DFT results

crystal, space group, system, method, result
Bi3SbPO4Cl, Cm, +1.2% biaxial strain in the (001) plane, CHGNet 0.3.0 (machine-learned potential), cell volume per atom 20 Å^3/atom
K4BeP2, R-3m, -, HSE06@PBE, calculated minimum direct energy gap 1.947 eV
LiCdF3, Pm-3m, -, LDA (VWN), electron effective mass 0.48 m_e
indium niobate, I-4m2, at 15 GPa, DFT-PBEsol, enthalpy relative to the Cmmm phase 160.1 meV per atom
ordered PbTi0.5Zr0.5O3, P4mm, -, DFT-PBEsol, cell volume per atom 13 Å^3/atom
MnCuB8, C2/m, -, DFT-PBEsol, E_form 0.1 eV atom⁻¹
ordered Si0.5Ge0.5O2, Cmmm, -, GW (G₀W₀@PBE), calculated band gap 5.5 eV
Ti2TaPd3Ge3, Amm2, -, DFT-PBE, cell volume per atom 16 Å^3/atom